Computed values

When Pt3As2 (C2/c) is calculated with DFT (r2SCAN), the DOS at E_F with SOC is 0.34 per eV per atom.
We ran DFT (r2SCAN) on Ir2CoV (P4/mmm) and found that its DOS at E_F with SOC is 0.59 per eV per atom and its cohesive energy with SOC is 5.90 eV per atom.
When BiBa2Sb2 (Immm) is calculated with r2SCAN+rVV10, the DOS at E_F with SOC is 0.40 per eV per atom.
When Mg3Au8 (C2/m) is calculated with DFT (r2SCAN), the DOS at E_F with SOC is 0.26 per eV per atom.
When In12AuBa2 (P4/nbm) is calculated with DFT (r2SCAN), the DOS at E_F with SOC is 0.33 per eV per atom.
When Au2Rb6OF (R-3m) is calculated with r2SCAN+rVV10, the DOS at E_F with SOC is 0.41 per eV per atom.
We ran DFT (r2SCAN) on InAu4La (F-43m) and found that its DOS at E_F with SOC is 0.17 per eV per atom.
When Sn2InMg7 (I4/mmm) is calculated with DFT (r2SCAN), the DOS at E_F with SOC is 0.18 per eV per atom.
We ran DFT (r2SCAN) on Sc3Ir2PdSn3 (P-62m) and found that its DOS at E_F with SOC is 0.19 per eV per atom.
We ran DFT (r2SCAN) on Ir2BaGeB (I4mm) and found that its DOS at E_F with SOC is 0.55 per eV per atom.
We ran r2SCAN+rVV10 on Y3Te2S (I4/mmm) and found that its DOS at E_F with SOC is 0.39 per eV per atom.
We ran r2SCAN+rVV10 on Sn3SbAs2 (Fmm2) and found that its DOS at E_F with SOC is 0.29 per eV per atom.
When SnRh5Fe2 (Pbam) is calculated with DFT (r2SCAN), the DOS at E_F with SOC is 0.46 per eV per atom.
When Pt2BaGe2 (C2/m) is calculated with DFT (r2SCAN), the DOS at E_F with SOC is 0.29 per eV per atom.
When ordered CoPtGe0.5Si0.5 (P4mm) is calculated with DFT (r2SCAN), the DOS at E_F with SOC is 0.53 per eV per atom.
When Sr2Ir (C2/m) is calculated with DFT (r2SCAN), the DOS at E_F with SOC is 0.56 per eV per atom.
We ran DFT (r2SCAN) on Cu2Pt3Pd4 (C2/m) and found that its DOS at E_F with SOC is 1.25 per eV per atom.
When Pt9Sr2Ba (R-3m) is calculated with DFT (r2SCAN), the DOS at E_F with SOC is 0.51 per eV per atom.
When Y2TaPt9 (P4/mmm) is calculated with DFT (r2SCAN), the DOS at E_F with SOC is 0.31 per eV per atom and the cohesive energy with SOC is 6.11 eV per atom.
When RbTe2O6 (Fd-3m) is calculated with DFT (r2SCAN), the DOS at E_F with SOC is 0.04 per eV per atom.
When ZnEuKTe3 (Cmcm) is calculated with r2SCAN+rVV10, the DOS at E_F with SOC is 0.60 per eV per atom.
We ran DFT (r2SCAN) on Pd2IrRh5 (I4/mmm) and found that its DOS at E_F with SOC is 1.28 per eV per atom.
We ran DFT (r2SCAN) on In3Zr12Hf (P4/mmm) and found that its DOS at E_F with SOC is 0.93 per eV per atom.
When HfZrZn (Fmmm) is calculated with DFT (r2SCAN), the DOS at E_F with SOC is 0.77 per eV per atom and the cohesive energy with SOC is 4.54 eV per atom.